Q: What does DFT-r2SCAN give for the (110) facet of Al10Ge2O19 [Cmc21] (AlO2-terminated, with AlO, AlO2 and AlO2 beneath)?
A: The E − E_VBM of occupied surface states is 0.23 eV and the direction-averaged surface stress (tensile positive) is 1.6 N/m.

Task: estimate the DFT-r2SCAN result for a neutral As vacancy in CdAl4As4S [R3m] (site 3a at 0 0 0.95, As-rich) (remark: ends as Cd on As's site beside a vacancy of Cd).
Answer: unrelaxed E_form 4.81 eV and ΔM_net 1 Bohr magnetons

Task: estimate the DFT-r2SCAN result for the (0001) facet of Mg2PtSi [P63/mmc] (Mg-terminated, with PtSi beneath).
Answer: work function 2.1 eV

Q: What does DFT-r2SCAN give for the (101) facet of Y11Sn10 [I4/mmm] (terminated by 2 Sn, with Y beneath)?
A: The outward displacement of the outermost Sn atoms relative to the slab centre is 0.02 Å.

Q: What does DFT-r2SCAN give for the (14-50) facet of Tm6ReO12 [R-3] (terminated by 2 O, with Tm6ReO8 beneath, from the bulk band edges) (remark: 4f levels left out)?
A: The ionization potential (IP) is 4.0 eV.

Task: estimate the DFT-r2SCAN result for a random alloy of Nb1.524Ta0.476C [P-3m1].
Answer: cell volume per atom 14 Å³/atom

Q: What does r²SCAN+rVV10 give for the (001) facet of AgBi2F12 [P-1] (F-terminated, with F and BiF beneath)?
A: The surface energy is 0.2 J m-2.

Q: What does r²SCAN+rVV10 with HSE06 band edges give for CdS [P63mc]?
A: The Fermi-level limit for hole doping measured upward from the top of the valence band is -0.09 eV and the EC − EF at the n-type dopability limit is -0.87 eV.